Computed values

Calculations on B2O2S [P21] with r²SCAN+rVV10 yield a theoretical bandgap energy of 3.79 eV.

With rev-vdW-DF2, we obtain for PdGeS3 [Pmma] a theoretical bandgap energy of 0.79 eV.

With HSE06, we obtain for Cu2BaS2 [I4/mmm] a theoretical bandgap energy of 1.44 eV. In the lab, Cu2BaS2 (phase not stated) shows a band gap of 2.3 eV.

Calculations on LaF [C2] with r2SCAN yield a theoretical bandgap energy of 0.00 eV.

Calculations on AgZn3ScSe5 [P3m1] with r²SCAN+rVV10 yield a theoretical bandgap energy of 0.64 eV.

Calculations on Ni3CoGe2 [P-3m1] with r2SCAN yield a theoretical bandgap energy of 0.00 eV.

Calculations on Al2FeTi [I4/mmm] with HSE06 yield a theoretical bandgap energy of 0.00 eV.

Calculations on FePTe [P2_1/c] with HSE06 yield a theoretical bandgap energy of 1.74 eV.

Calculations on V3NaO6 [P2_1/c] with r2SCAN yield a theoretical bandgap energy of 0.00 eV.

Calculations on Co2MnAs2 [P4mm] with r²SCAN+rVV10 yield a theoretical bandgap energy of 0.00 eV.

Calculations on CoSrSb2S5 [P2_1/c] with r2SCAN yield a theoretical bandgap energy of 1.26 eV.

Calculations on SnK2Te3 [Cmce] with an optimally tuned hybrid with spin-orbit coupling yield a theoretical bandgap energy of 1.99 eV.